According to DFT-r2SCAN, Nb segregated at the Σ3 (112)[11̄0] symmetric tilt grain boundary in fcc Rh (solute on the Rh site 1.4 Å away from the interface plane, boundary area of 0.71 nm² per solute atom) (remark: this method missed its lab check) has a segregation energy from a substitutional site in bulk Rh (negative if bound) of 0.10 eV.
At the RPBE level, Pd at the Rh(111)/TiN(111) coincidence interface with Ti-terminated TiN (A = 1.00 nm² per solute, coincidence lattice of 16:13 surface meshes, azimuthal rotation 13.9°, TiN strained by -0.4% and -0.4%) (remark: not checked against measurements; an idealized interface, with no sites tried inside the TiN) shows a segregation energy from a substitutional site in bulk Rh (negative if bound) (most stable site) of -0.15 eV.